Q: What does harmonic transition-state theory on optB88-vdW//rev-vdW-DF2 give for Ni(CH2CHCH2)(CH2CHCH)* dissociation into Ni(CH2CHCH2)* and CH2CHCH* on the Al/Ni-terminated NiAl(110) surface (remark: the same calculation in rev-vdW-DF2 missed its lab check on barriers; the saddle has no imaginary mode on a rigid slab)?
A: The log10 of the forward rate constant in s⁻¹ (200 °C) is 7.6, the log10 of the forward rate constant in s⁻¹ (300 °C) is 8.6, the log10 of the forward rate constant in s⁻¹ (400 °C) is 9.2 and the log10 of the backward rate constant in s⁻¹ (300 °C, per site at unit coverages) is 8.7.

Q: What does harmonic transition-state theory on r²SCAN+rVV10//rev-vdW-DF2 give for the reaction Ru(CH2CHCHCH2)(PhEt)* → Ru(CH2CHCHCH)(PhEt)* + H* on Ru(0001) precovered with 10.1 H per nm² (1.59 nm² cell, PhEt: ethylbenzene) (remark: the same calculation in rev-vdW-DF2 missed its lab check on clean surfaces' barriers; the barrier may be far too high, as the path may not begin at the reactant's lowest pose; the search may have missed a lower arrangement of the layer; may be too fast, as any rise to the separated fragments isn't counted)?
A: The log10 of the forward rate constant in s⁻¹ (200 °C) is 3.2, the log10 of the forward rate constant in s⁻¹ (300 °C) is 4.9, the log10 of the forward rate constant in s⁻¹ (400 °C) is 6.0 and the log10 of the reaction probability per collision from the gas (300 °C, if the layer doesn't block it) is 0.0.